Simulation summary

We ran transition-state theory on r2SCAN+rVV10 on the reaction Ru(EtCp)(dmpd) → Ru(dmpd)* + EtCp* (Ru(EtCp)(dmpd) = (2,4-dimethylpentadienyl)(ethylcyclopentadienyl)ruthenium) at a full inhibitor layer of acetylacetone (enol) (bound by Hacac → C5H7O2* + ½ H2; 3.4 per nm²) on clean TiN (100) facet (1.78 nm² cell, gas at 10 Pa) (remark: not checked against measurements; a surface atom is drawn up, over an unknown barrier; from a constrained structure, not a true saddle; its electronic state is in doubt; with estimated vibrations) and found that its Arrhenius activation energy of the reaction from the adsorbed state (250 °C) is 5.28 eV, its log10 of the prefactor of the reaction from the adsorbed state in s⁻¹ (250 °C) is 13.9, its log10 of the rate constant of the reaction from the adsorbed state in s⁻¹ (250 °C) is -37.0 and its log10 of the reaction probability per collision (250 °C) is -51.1.
We ran transition-state theory on rev-vdW-DF2//r2SCAN+rVV10 on the reaction [C4H10O3P]* + Mo(cht)(CO)3 → [C4H10O3P]Mo(cht)(CO)2* + CO (Mo(cht)(CO)3 = tricarbonyl(cycloheptatriene)molybdenum) at a full inhibitor layer of butylphosphonic acid (bound by BuPO3H2 + OH* → PC4H10O3* + H2O; 3.4 per nm²) on a-SiO2 with a surface OH coverage of 4.1 per nm² (1.45 nm² cell, gas at 10 Pa) (remark: not checked against measurements; a spectator ligand has slipped on or left its metal; an unconfirmed saddle; one patch of a glass that a learned potential made; the slab has a lower form; with estimated vibrations) and found that its Arrhenius activation energy of the reaction from the adsorbed state (250 °C) is 1.81 eV, its log10 of the rate constant of the reaction from the adsorbed state in s⁻¹ (250 °C) is -4.8, its log10 of the reverse rate constant in s⁻¹ (250 °C) is 8.8 and its log10 of the reaction probability per collision (250 °C) is -18.7.
When the reaction Ru(EtCp)2 → C14H17Ru* + H* (by C-H scission; Ru(EtCp)2 = bis(ethylcyclopentadienyl)ruthenium) at a full inhibitor layer of (dimethylamino)trimethylsilane (bound by SiMe3(NMe2) → SiC5H14N* + ½ H2; 2.0 per nm²) on bare W(110) surface (1.48 nm² cell, gas at 10 Pa) is calculated with transition-state theory on optB88-vdW//r2SCAN+rVV10 (remark: not checked against measurements; the inhibitors move aside, over an unknown barrier; with estimated vibrations), the Arrhenius activation energy of the reaction from the adsorbed state (250 °C) is 1.36 eV, the log10 of the rate constant of the reaction from the adsorbed state in s⁻¹ (250 °C) is -0.5, the log10 of the reverse rate constant in s⁻¹ (250 °C) is -1.1 and the log10 of the reaction probability per collision (250 °C) is -11.5.
We ran transition-state theory on rev-vdW-DF2//r2SCAN+rVV10 on the reaction N-H* + SiH4 → N-SiH3* + H2 on amorphous Si3N4 with 4.3×10¹⁴ cm⁻² NH2 and 4.3×10¹⁴ cm⁻² NH (1.16 nm² cell, gas at 10 Pa) (remark: this method missed its lab check on sticking probabilities; its edge-sharing tetrahedra may be unusually reactive; one patch of a glass that a learned potential made; the saddle may be that of another motion; the slab has a lower form) and found that its Arrhenius activation energy of the reaction from the adsorbed state (250 °C) is 1.42 eV, its log10 of the rate constant of the reaction from the adsorbed state in s⁻¹ (250 °C) is -2.7, its log10 of the reverse rate constant in s⁻¹ (250 °C) is -8.4 and its log10 of the reaction probability per collision (250 °C) is -15.1.
When the reaction SiHCl3 → SiHCl2* + Cl* on clean p(2×2)-reconstructed Si(100) surface with asymmetric dimers (1.18 nm² cell, gas at 10 Pa) is calculated with transition-state theory on optB88-vdW//r2SCAN+rVV10 (remark: r2SCAN+rVV10 missed its lab check on sticking probabilities; a lower path may exist), the Arrhenius activation energy of the reaction from the adsorbed state (250 °C) is 0.23 eV, the log10 of the rate constant of the reaction from the adsorbed state in s⁻¹ (250 °C) is 9.6, the log10 of the reverse rate constant in s⁻¹ (250 °C) is -8.2 and the log10 of the reaction probability per collision (250 °C) is -2.1.
We ran transition-state theory on ωB97M-V//r2SCAN+rVV10 on the reaction Ru(tmm)(CO)3 → Ru(tmm)(CO)2* + CO (Ru(tmm)(CO)3 = tricarbonyl(trimethylenemethane)ruthenium) on Al2O3 (amorphous, 7.2 surface F per nm²) (1.11 nm² cell, gas at 10 Pa) (remark: r2SCAN+rVV10 missed its lab check on sticking probabilities; one patch of a glass that a learned potential made; the slab has a lower form) and found that its Arrhenius activation energy of the reaction from the adsorbed state (250 °C) is 1.53 eV, its log10 of the rate constant of the reaction from the adsorbed state in s⁻¹ (250 °C) is -1.8, its log10 of the reverse rate constant in s⁻¹ (250 °C) is 9.6 and its log10 of the reaction probability per collision (250 °C) is -10.5.
When the reaction MoCp2H2 → C10H11Mo* + H* (by C-H scission; MoCp2H2 = bis(cyclopentadienyl)dihydridomolybdenum) at a full inhibitor layer of bis(dimethylamino)dimethylsilane (bound by SiMe2(NMe2)2 → SiC6H17N2* + ½ H2; 2.0 per nm²) on bare Mo(110) surface (1.54 nm² cell, gas at 10 Pa) is calculated with transition-state theory on r2SCAN+rVV10 (remark: not checked against measurements; from a constrained structure, not a true saddle; the inhibitors move aside, over an unknown barrier; the top may be a constrained point on the way into the layer; with estimated vibrations), the Arrhenius activation energy of the reaction from the adsorbed state (250 °C) is 1.30 eV, the log10 of the prefactor of the reaction from the adsorbed state in s⁻¹ (250 °C) is 12.2, the log10 of the rate constant of the reaction from the adsorbed state in s⁻¹ (250 °C) is -0.3, the log10 of the reverse rate constant in s⁻¹ (250 °C) is -5.3 and the log10 of the reaction probability per collision (250 °C) is -11.5.
We ran transition-state theory on ωB97M-V//r2SCAN+rVV10 on the reaction O-H* + SiMe3(NMe2) → O-SiMe3* + HNMe2 (SiMe3(NMe2) = (dimethylamino)trimethylsilane) on Si0.5Ge0.5(100), with OH on each dimer's Si and H on its Ge, on alternate sides of the row (1.22 nm² cell, gas at 10 Pa) (remark: r2SCAN+rVV10 missed its lab check on sticking probabilities; one random arrangement of the alloy) and found that its Arrhenius activation energy of the reaction from the adsorbed state (250 °C) is 0.52 eV, its log10 of the rate constant of the reaction from the adsorbed state in s⁻¹ (250 °C) is 6.6, its log10 of the reverse rate constant in s⁻¹ (250 °C) is 0.7 and its log10 of the reaction probability per collision (250 °C) is -4.3.